First-principles data

cristobalite (α) SiO2(101) holding 4.9 OCH3 per nm², one impact of a neutral 25 eV Ar atom, incident along the normal, on a line that passes 2.00 Å from H 1.9 Å above the top and 1.51 Å from H 0.6 Å above the top, slab at 0 K, depths below the host's highest atom, negative above it by r2SCAN molecular dynamics (remark: the total energy wasn't well conserved; one trajectory, not a mean) => slab KE at t = 1.2 fs 0.00 eV, slab KE at t = 7.1 fs 0.00 eV, slab KE at t = 13 fs 0.01 eV, slab KE at t = 19 fs 0.09 eV, slab KE at t = 25 fs 0.37 eV, slab KE at t = 31.1 fs 0.92 eV
fluorinated monoclinic HfO2(-111) surface with 18.3 F atoms per nm², one impact of a neutral 50 eV Xe atom, incident along the normal, on a line that passes 1.14 Å from F 1.0 Å above the top and 1.30 Å from Hf 0.5 Å below the top, slab at 0 K, depths below the host's highest atom, negative above it by r2SCAN molecular dynamics (remark: one trajectory, not a mean) => slab KE at t = 49.6 fs 13.37 eV, slab KE at t = 53.7 fs 16.88 eV, slab KE at t = 113.8 fs 18.82 eV, slab KE at t = 221.5 fs 14.36 eV, slab KE at t = 310.7 fs 14.25 eV, slab KE at t = 370.5 fs 14.46 eV
Si(111) surface terminated by one H per top-layer Si, after replacement of 5.2 per nm² of the H by Cl, one impact of a neutral 25 eV Ar atom, incident along the normal, on a line that passes 1.16 Å from Cl 2.0 Å above the top and 1.16 Å from Si 0.1 Å below the top, slab at 0 K, depths below the host's highest atom, negative above it by r2SCAN molecular dynamics (remark: one trajectory, not a mean) => slab KE at t = 1.2 fs 0.00 eV, slab KE at t = 7.1 fs 0.00 eV, slab KE at t = 13 fs 0.01 eV, slab KE at t = 19 fs 0.30 eV, slab KE at t = 24.1 fs 2.19 eV, slab KE at t = 26.8 fs 4.27 eV